Computed values

trigonal PdAu3Ag5Sn3 (space group P3m1), neutral Ag monovacancy (site 3 of 5), 48 atoms per supercell, pure elements as reference | GAM (remark: doubtful: it includes the strain energy of another functional's geometry) | formation energy: 0.96 eV
orthorhombic Zr5Al3 (space group Fmmm) | rMS-RPBEl | computed band gap: 0.00 eV
orthorhombic NbWMo2 (100) surface (space group Immm), 6.3 Å thick film | HISS | computed band gap: 0.00 eV
tetragonal Zr5Cu2Al (space group I4/mmm) | DFT (r2SCAN) | lattice constant a: 4.330 Å | lattice constant c: 16.26 Å | density: 6.649 g/cm³ | mean distance to the nearest neighbour: 2.889 Å | shortest distance between two atoms: 2.832 Å
Zr2CoNi (space group P21/m) | BLYP | density of states within about 0.4 eV of the Fermi level: 0.809 states/eV per atom
monoclinic BiSb5Se6Te3 (space group Cm) | DFT-LDA | computed band gap: 0.36 eV
trigonal Hf2NbC3 (space group P-3m1), neutral Nb-on-Hf antisite defect, 24 atoms per supercell, pure elements as reference | hybrid DFT (HSE06) (remark: doubtful: it includes the strain energy of another functional's geometry) | formation energy: 0.83 eV
monoclinic Cd2HgSeTe2 (space group Cm) | DFT (r2SCAN) | lattice constant a: 15.06 Å | lattice constant b: 4.556 Å | lattice constant c: 6.398 Å
ScRh6Ga5 (space group Cmmm) | DFT (PBEsol) | density of states within about 0.4 eV of the Fermi level: 0.365 states/eV per atom | shear modulus (Hill average): 76.60 GPa | Young's modulus (Hill average): 204.2 GPa | Poisson's ratio (Hill average): 0.333 | longitudinal speed of sound in a polycrystal: 5.485 km/s | transverse speed of sound in a polycrystal: 2.746 km/s
cubic NaAu3HfTe4 (space group P-43m) | hybrid DFT (HSE06) | computed widest gap near the Fermi level: 1.418 eV | computed gap between filled and empty levels: 1.418 eV
WRh (space group P4/mmm) | MVS | computed band gap: 0.00 eV [measured: WRh (phase not stated): band gap 0 eV (a metal, no gap)]
tetragonal WPtAl (space group I-4m2), neutral W monovacancy (next to 6 Al, 4 Pt and 2 W), 24-atom host supercell | DFT (PBEsol) | density of states within about 0.4 eV of the Fermi level: 0.568 states/eV per atom